hybrid DFT (HSE06) run on Ni1 Sn1 Zr4 (space group P4/mcc), antimony-for-tin substitution (Sb_Sn), 1 out of 4 finished: density of states within about 0.4 eV of the Fermi level = 0.754 states/eV per atom
DFT (LDA) run on Au2 Ni3 Zn3 (space group P-4m2), lithium-for-gold substitution (Li_Au) (next to 4 Ni and 8 Zn), Li doping level: 25% finished: density of states within about 0.4 eV of the Fermi level = 0.528 states/eV per atom
HSEsol run on YB4 (yttrium tetraboride) (space group P4/mbm) finished: density of states within about 0.4 eV of the Fermi level = 0.093 states/eV per atom
DFT (r2SCAN) run on TiTaAlC (space group P-6m2), B substituting for C, 1 in 8 finished: density of states within about 0.4 eV of the Fermi level = 0.310 states/eV per atom